* monoclinic HfO2 (P21/c), Lu on Hf's site next to Ti on Hf's site, charge 0, spin 1/2, about C1 symmetry, nucleus: O with 3 Hf at 2.04 to 2.15 Å, 2.74 Å from the atom with the most spin: HSE spin-up minus spin-down p occupation in the atom's PAW sphere 0.032 electrons
* wurtzite aluminium nitride (P63mc), O_N–Zr_Al complex, charge +1, spin 1/2, about Cs symmetry, nucleus: O with 3 Al at 1.88 to 1.92 Å and 1 Zr at 2.20 Å, part of the defect, 2.2 Å from the atom with the most spin: HSE spin-up minus spin-down p occupation in the atom's PAW sphere 0.016 electrons
* monoclinic gallium sesquioxide, S_O center, charge +3, spin 1/2, on the O site with 3 Ga at a mean 1.91 Å, about C1 symmetry, nucleus: O with 3 Ga at 1.85 to 1.97 Å, 2.82 Å from the atom with the most spin: HSE (remark: this charge is never the stable one) spin-up minus spin-down p occupation in the atom's PAW sphere 0.048 electrons
* anatase titanium(IV) oxide (I41/amd), Cr_Ti center, charge -1, spin 3/2, about D2d symmetry, nucleus: O with 2 Ti at 1.90 to 1.91 Å and 1 Cr at 1.98 Å, 1.98 Å from the atom with the most spin, mean of 2 alike: HSE spin-up minus spin-down p occupation in the atom's PAW sphere -0.001 electrons
* cubic boron nitride, O_N–Va_B complex, charge -1, spin 1/2, about Cs symmetry, nucleus: N with 3 B at 1.47 to 1.49 Å, 2.74 Å from the atom with the most spin, mean of 2 alike: HSE spin-up minus spin-down p occupation in the atom's PAW sphere 0.068 electrons